Compound & Case & Functional & Remark & Transition-state energy (relative to the separated reactants) [eV] & Activation barrier (from the adsorbed state) [eV] \\
\hline
amorphous SiO$_{2}$ surface bearing 4.1 OH groups per nm² & reaction O-[C4H12NSi]* + HfCl4 → O-HfCl3* + [C4H12NSi]Cl at a full inhibitor layer of bis(dimethylamino)dimethylsilane (bound by SiMe2(NMe2)2 + H* → SiC4H12N* + C2H7N; 2.1 per nm²), 1.45 nm² supercell & rev-vdW-DF2//r2SCAN+rVV10 & not checked against measurements; from a constrained structure, not a true saddle; one patch of a glass that a learned potential made; the slab has a lower form & 0.52 & 1.26 \\